Computed values

Crystal  Space group  System  Method  Result
CuPtS₂  P2/m  -  r2SCAN+rVV10  crystal density 7.51 g/cm3; crystal binding energy relative to isolated atoms 4.36 eV atom⁻¹
GeS₆Sb₂Ti  P6₃22  NM calculation  optB86b-vdW  crystal density 3.92 g/cm3; DOS at EF 0.149 per eV per atom
Rh₂S₆SiZn  Imma  -  DFT-r2SCAN  total magnetic moment per atom 0.00 μ_B/atom
Fe₂Ir₄LiMg₂V₃  P3̄m1  -  DFT-r2SCAN  total magnetic moment per atom 0.00 μ_B/atom